Calculated properties

With PET-OMAD-S (machine-learned potential), we obtain for ordered Sn1.5Si3.5C (space group P3m1) an energy of formation of 0.77 eV/atom.

Calculations on Heusler LuCu2In (space group Fm-3m) with DFT (PBEsol) yield an energy of formation of -0.35 eV/atom.

Calculations on TaSbO5 (space group P1) (P1 configuration, 67% heteroatomic pairs) with r2SCAN meta-GGA yield an energy of formation of -2.23 eV/atom.

With SCAN, we obtain for ordered Sn0.5Ge0.5O2 (space group R-3m) (remark: doubtful: it includes the strain energy of another functional's geometry) an energy of formation of -1.47 eV/atom.